DFT results

[r2SCAN+U] Ba3Fe2Ge4O14 in C2, No. 5: electron mass (along c) = 16 m_e, electron mass (along b) = 47 m_e